Calculated properties

AM05 gives Sc2BN3 [No. 123] (remark: doubtful: it includes the strain energy of another functional's geometry) a ΔEf of -0.98 eV atom⁻¹.
LAK predicts that Mg5Au [No. 155] has a ΔEf of -0.18 eV atom⁻¹.
GGA-PBE gives CuFeSeTe [No. 25] (remark: doubtful: it includes the strain energy of another functional's geometry) a ΔEf of -0.08 eV atom⁻¹.
PET-OMat-S (machine-learned potential) gives Ta2MoCd [Fm-3m] a ΔEf of 0.30 eV atom⁻¹.
r2SCAN+D3(BJ)-ATM+SOC predicts that TaReS2Te2 [No. 187] (remark: doubtful: it includes the strain energy of another functional's geometry) has a ΔEf of -0.30 eV atom⁻¹.
MACE-MPA-0 (machine-learned potential) predicts that CaPbZr2O6 [No. 121] has a ΔEf of -2.96 eV atom⁻¹.
WC predicts that Pd9In2Sn [No. 164] has a ΔEf of -0.47 eV atom⁻¹.
PET-MAD-S 1.6 (machine-learned potential) gives GeIn2Te4 [No. 160] (remark: doubtful: it includes the strain energy of another functional's geometry) a ΔEf of -0.29 eV atom⁻¹.
GGA-PBE predicts that TaWS4 [P-6m2] (remark: doubtful: it includes the strain energy of another functional's geometry) has a ΔEf of -0.92 eV atom⁻¹.
vdW-DF-C09 predicts that LiMg2Ag [No. 225] has a ΔEf of -0.20 eV atom⁻¹.
GGA-PBEsol gives Co3Ag [No. 187] a ΔEf of 0.26 eV atom⁻¹.
WC gives Cu2InAlO4 [P-3m1] a ΔEf of -1.54 eV atom⁻¹.
r²SCAN predicts that a sheet of GeBiSbTe4 has a ΔEf of -0.13 eV atom⁻¹.
r²SCAN gives Cd6SSe5 [No. 156] a ΔEf of -0.77 eV atom⁻¹.
GGA-PBE predicts that RhCo2 [No. 164] has a ΔEf of 0.07 eV atom⁻¹.
optB88-vdW gives PtIrNiAl [No. 160] a ΔEf of -0.30 eV atom⁻¹.